[r2SCAN+rVV10] low-density non-crystalline SiO2, one N2 molecule, one amorphous cell, at its Si9O9 ring bottleneck, nearest atom 2.59 Å from the center in the gas-free matrix, minimum penetrant–matrix distance N–O 2.79 Å (remark: not checked against measurements; the glass is a bond-switching model; one of the path's saddles is unconfirmed, so the barrier may be too low): permeation barrier (highest point on the lowest-barrier path through the glass, relative to the free gas) = -0.04 eV, bottleneck energy of the easiest diffusion path through the glass, relative to the most stable site = 0.20 eV, zero-point energy correction to the permeation barrier = 0.03 eV